Formula; System; Functional; Result
β-Si3N4(0001) (NH2: 6.0 nm⁻², NH: 6.0 nm⁻²); "etch step (*N)2(*NH)SnF + HF(g) + H2O(g) → (*N)2SnF2···*NH2 + H2O(g) (HF adding across the Sn-N back bond (to *NH), with H2O as the proton's relay; Sn in place of the reacting Si atom), 1.50 nm² surface cell"; r2SCAN+rVV10; "newly formed Sn–F bond distance in the product state 2.00 Å; newly formed N–H bond distance in the product state 1.04 Å"
H-terminated Si(100)-(2×1) (one H per dimer atom); "etch step (*Si)2(*SiH)SnF + HF(g) + H2O(g) → (*Si)2SnF2 + *SiH2 + H2O(g) (HF breaking the Sn-Si dimer bond, with H2O as the proton's relay; Sn in place of the reacting Si atom), 1.18 nm² surface cell"; r2SCAN+rVV10; "newly formed Sn–F bond distance in the product state 1.94 Å; newly formed Si–H bond distance in the product state 1.49 Å"